GaF3 (01-12) facet at its site of sixfold coordination, top Ga atom (originally bonded to 6 F) carrying 2 acac (the surface has 2 F fewer), 2.01 nm² supercell by r²SCAN+rVV10 (remark: a state may be metastable) → Bader charge of the Ga atom 2.19 e, total Bader charge of the ligands -1.15 e, outward displacement of the Ga atom 0.01 Å, length of the Ga atom's shortest bond to the surface 1.89 Å, number of the Ga atom's remaining bonds to the surface 4